DFT results

Mo(110) with adsorbed CF3 and no other surface species or termination layer, 0.89 intact molecules per nm² | vdW-DF2 | shortest bond from adsorbate C to surface Mo: 2.28 Å
alpha-Al2O3 (R-3c), Ga on Al's site, charge -1, spin 1/2, about C3 symmetry, nucleus: O with 4 Al at 1.86 to 1.99 Å, 3.2 Å from the atom with the most spin, mean of 3 alike | HSE (remark: this charge is never the stable one) | net p spin on the atom (in its PAW sphere): 0.001 electrons
single K atom on free-standing monolayer 1H-MoTe2 with one Te of the top layer substituted by O, landing site when arriving from above, periodic 63-atom sheet | r²SCAN+rVV10 | highest filled level relative to the vacuum (on the atom's side): -3.81 eV | lowest empty level relative to the vacuum (on the atom's side): -3.44 eV
zinc and niobium co-doped zinc blende GaN, 25 at.% Zn and 12.5 at.% Nb on the cation sublattice, fully relaxed, single Ga30Zn12Nb6N48 SQS | HSE06 on r²SCAN+rVV10 geometries (remark: not checked against measurements) | energy relative to the wurtzite phase: 48.1 meV per formula unit